Calculated properties

Crystal & Symmetry & Functional & Result \\
\hline
stannous sulfate & Pnma & r2SCAN+rVV10 & root-mean-square displacement of Sn along one axis at 298 K 0.135 Å; root-mean-square displacement of S along one axis at 298 K 0.112 Å; root-mean-square displacement of O along one axis at 298 K 0.147 Å \\
Mg3 Mn1 Te4 & Pmn2₁ & r2SCAN+rVV10 & root-mean-square displacement of Mg along one axis at 298 K 0.145 Å; root-mean-square displacement of Mn along one axis at 298 K 0.141 Å; root-mean-square displacement of Te along one axis at 298 K 0.132 Å \\
N3 Zr4 & C2/m & r²SCAN & root-mean-square displacement of Zr along one axis at 298 K 0.056 Å; root-mean-square displacement of N along one axis at 298 K 0.065 Å \\
Be1 Li2 S4 Si1 & I4̄ & r²SCAN & root-mean-square displacement of Li along one axis at 298 K 0.137 Å; root-mean-square displacement of Be along one axis at 298 K 0.102 Å; root-mean-square displacement of Si along one axis at 298 K 0.085 Å; root-mean-square displacement of S along one axis at 298 K 0.097 Å \\
Ba1 Ca2 O8 V2 & R3̄ & r²SCAN & root-mean-square displacement of Ba along one axis at 298 K 0.098 Å; root-mean-square displacement of Ca along one axis at 298 K 0.095 Å; root-mean-square displacement of V along one axis at 298 K 0.075 Å; root-mean-square displacement of O along one axis at 298 K 0.101 Å \\
nickel orthoborate kotoite & - & r2SCAN+U & root-mean-square displacement of Ni along one axis at 298 K 0.065 Å; root-mean-square displacement of B along one axis at 298 K 0.066 Å; root-mean-square displacement of O along one axis at 298 K 0.070 Å \\
Rb2AgF5 & P4/mmm & r²SCAN & root-mean-square displacement of Rb along one axis at 298 K 0.171 Å; root-mean-square displacement of Ag along one axis at 298 K 0.108 Å; root-mean-square displacement of F along one axis at 298 K 0.166 Å \\
Fe2 O5 Sr3 & Immm & r2SCAN+U & root-mean-square displacement of Sr along one axis at 298 K 0.076 Å; root-mean-square displacement of Fe along one axis at 298 K 0.071 Å; root-mean-square displacement of O along one axis at 298 K 0.089 Å \\
rubidium metaborate & R3̄c & r²SCAN & root-mean-square displacement of Rb along one axis at 298 K 0.140 Å; root-mean-square displacement of B along one axis at 298 K 0.124 Å; root-mean-square displacement of O along one axis at 298 K 0.143 Å \\
B4 U1 W1 & Cmmm & r²SCAN & root-mean-square displacement of U along one axis at 298 K 0.046 Å; root-mean-square displacement of W along one axis at 298 K 0.045 Å; root-mean-square displacement of B along one axis at 298 K 0.060 Å \\
Ag1 In2 Sb1 Te2 & Cmc2₁ & r2SCAN+rVV10 & root-mean-square displacement of Ag along one axis at 298 K 0.179 Å; root-mean-square displacement of In along one axis at 298 K 0.147 Å; root-mean-square displacement of Sb along one axis at 298 K 0.142 Å; root-mean-square displacement of Te along one axis at 298 K 0.136 Å \\
Au1 Cr2 Se4 & Fd3̄m & r²SCAN & root-mean-square displacement of Au along one axis at 298 K 0.115 Å; root-mean-square displacement of Cr along one axis at 298 K 0.095 Å; root-mean-square displacement of Se along one axis at 298 K 0.095 Å \\
Al4 Ba1 & I4/mmm & r²SCAN & root-mean-square displacement of Ba along one axis at 298 K 0.092 Å; root-mean-square displacement of Al along one axis at 298 K 0.102 Å \\
Ca1 H4 Rb2 & I4/mmm & r²SCAN & root-mean-square displacement of Rb along one axis at 298 K 0.158 Å; root-mean-square displacement of Ca along one axis at 298 K 0.116 Å; root-mean-square displacement of H along one axis at 298 K 0.212 Å \\
MgBe2As2 & P-3m1 & r²SCAN & root-mean-square displacement of Mg along one axis at 298 K 0.108 Å; root-mean-square displacement of Be along one axis at 298 K 0.100 Å; root-mean-square displacement of As along one axis at 298 K 0.079 Å \\
Nb5Ge3 & I4/mcm & r²SCAN & root-mean-square displacement of Nb along one axis at 298 K 0.060 Å; root-mean-square displacement of Ge along one axis at 298 K 0.061 Å \\
zirconium(IV) nitride & R3̄m & r²SCAN & root-mean-square displacement of Zr along one axis at 298 K 0.069 Å; root-mean-square displacement of N along one axis at 298 K 0.074 Å \\
La1 Sb1 Sc1 & I4/mmm & r2SCAN+rVV10 & root-mean-square displacement of La along one axis at 298 K 0.089 Å; root-mean-square displacement of Sc along one axis at 298 K 0.107 Å; root-mean-square displacement of Sb along one axis at 298 K 0.087 Å \\
Pd1 Sb1 Se1 & P2₁3 & r²SCAN & root-mean-square displacement of Pd along one axis at 298 K 0.084 Å; root-mean-square displacement of Sb along one axis at 298 K 0.086 Å; root-mean-square displacement of Se along one axis at 298 K 0.089 Å \\
Al1 F6 Rh1 & R3̄ & r²SCAN & root-mean-square displacement of Al along one axis at 298 K 0.069 Å; root-mean-square displacement of Rh along one axis at 298 K 0.062 Å; root-mean-square displacement of F along one axis at 298 K 0.090 Å \\
YNiP & P63/mmc & r²SCAN & root-mean-square displacement of Y along one axis at 298 K 0.073 Å; root-mean-square displacement of Ni along one axis at 298 K 0.075 Å; root-mean-square displacement of P along one axis at 298 K 0.071 Å \\
Cu1 Hf1 Se3 Tl1 & Cmcm & r²SCAN & root-mean-square displacement of Tl along one axis at 298 K 0.177 Å; root-mean-square displacement of Cu along one axis at 298 K 0.129 Å; root-mean-square displacement of Hf along one axis at 298 K 0.102 Å; root-mean-square displacement of Se along one axis at 298 K 0.098 Å \\
Cl6 Cs4 Pb1 & R3̄c & r2SCAN+rVV10 & root-mean-square displacement of Cs along one axis at 298 K 0.175 Å; root-mean-square displacement of Pb along one axis at 298 K 0.138 Å; root-mean-square displacement of Cl along one axis at 298 K 0.173 Å \\
Ca1 Pt1 Sb1 & Pnma & r²SCAN & root-mean-square displacement of Ca along one axis at 298 K 0.094 Å; root-mean-square displacement of Pt along one axis at 298 K 0.091 Å; root-mean-square displacement of Sb along one axis at 298 K 0.081 Å \\
La7 Mo7 O30 & R3̄ & r2SCAN+U & root-mean-square displacement of La along one axis at 298 K 0.080 Å; root-mean-square displacement of Mo along one axis at 298 K 0.064 Å; root-mean-square displacement of O along one axis at 298 K 0.091 Å \\
Th(NO₃)₂(OH)₂·2H₂O & C2/c & r2SCAN+rVV10 & root-mean-square displacement of Th along one axis at 298 K 0.091 Å; root-mean-square displacement of N along one axis at 298 K 0.111 Å; root-mean-square displacement of H along one axis at 298 K 0.181 Å; root-mean-square displacement of O along one axis at 298 K 0.132 Å \\
Pt5Al3 & Pbam & r²SCAN & root-mean-square displacement of Pt along one axis at 298 K 0.076 Å; root-mean-square displacement of Al along one axis at 298 K 0.080 Å \\
Co1 F6 Sn1 & R3̄ & r2SCAN+U & root-mean-square displacement of Co along one axis at 298 K 0.092 Å; root-mean-square displacement of Sn along one axis at 298 K 0.086 Å; root-mean-square displacement of F along one axis at 298 K 0.121 Å \\
Zr3O & R32 & r²SCAN & root-mean-square displacement of Zr along one axis at 298 K 0.067 Å; root-mean-square displacement of O along one axis at 298 K 0.071 Å \\
Al2 Cd3 O12 Si3 & Ia3̄d & r²SCAN & root-mean-square displacement of Cd along one axis at 298 K 0.075 Å; root-mean-square displacement of Al along one axis at 298 K 0.061 Å; root-mean-square displacement of Si along one axis at 298 K 0.055 Å; root-mean-square displacement of O along one axis at 298 K 0.069 Å \\
Cu2MnSiS4 & I-42m & r²SCAN & root-mean-square displacement of Cu along one axis at 298 K 0.123 Å; root-mean-square displacement of Mn along one axis at 298 K 0.113 Å; root-mean-square displacement of Si along one axis at 298 K 0.085 Å; root-mean-square displacement of S along one axis at 298 K 0.094 Å \\
Al4 Ba1 O7 & Pmn2₁ & r²SCAN & root-mean-square displacement of Ba along one axis at 298 K 0.117 Å; root-mean-square displacement of Al along one axis at 298 K 0.075 Å; root-mean-square displacement of O along one axis at 298 K 0.098 Å \\